Calculated properties

According to PBE0-D3(BJ)/SMD//B3LYP-D4, water-induced Si–O bond rupture in a low-κ organosilicate modeled as a Si(CH<sub>3</sub>)<sub>2</sub>F-OSiH<sub>3</sub> cluster in aqueous solution (3 further explicit waters, in pure water, associative path) (remark: this method missed its lab check) has a free energy of intermediate 1 (adduct) at 25 °C with respect to the separated reactants of 91.9 kJ mol⁻¹ and a Gibbs free energy of the second intermediate (adduct) relative to the separated reactants at 25 °C of 93.1 kJ mol⁻¹.